Computed values

NH2N* → NH2* + N* on Rh(111) by RPBE//rev-vdW-DF2 => forward activation barrier from the adsorbed reactant 0.87 eV
a-InGaZnO4 (cooling rate 270 K/ps), O atom (bonded to 2 In and 1 Ga at 1.92 to 2.12 Å), quenched, defect-free, sample ID 8 by HSE06 on r²SCAN geometries (remark: such values missed their lab check; a learned potential made the glass) => C_Q(¹⁷O) 5.72 MHz
amorphous 2:1:1 indium-gallium-zinc oxide, O atom (bonded to 2 In and 2 Zn; 2.57 Å from the defect) at an O vacancy holding one H (charge -1; as H on metal; the missing O was bonded to 1 In, 1 Ga and 2 Zn; nearest metals In at 1.8 Å, Zn at 2.0 Å, Zn at 2.3 Å, Ga at 2.7 Å and Ga at 3.5 Å) by DFT-r2SCAN (remark: not checked against measurements; a learned potential made the glass; it may ionize in a larger cell; metals trap two of the electrons, and in HSE06 such forms are almost never as stable as charge +1; without the cell's charged background, about 0.2 eV higher per unit of positive charge; with the core hole its sign may differ) => initial-state contribution to the O 1s binding energy shift from the average over O atoms in the defect-free film 0.30 eV, ΔEB(O 1s, initial state) with respect to the same site in the defect-free cell 0.43 eV
amorphous In-Zn mixed oxide with a molar In-to-Zn ratio of 2:1, In atom (bonded to 6 O; 2.26 Å from the defect) at an O vacancy (charge +2; the missing O was bonded to 3 In and 1 Zn; nearest metals Zn at 1.9 Å, In at 2.3 Å, In at 2.6 Å, In at 2.7 Å and In at 3.2 Å) by DFT-r2SCAN (remark: such values missed their lab check, which had only other elements; a learned potential made the glass) => ¹¹⁵In NMR quadrupolar coupling parameter C_Q 252 MHz, electric field gradient asymmetry parameter 0.58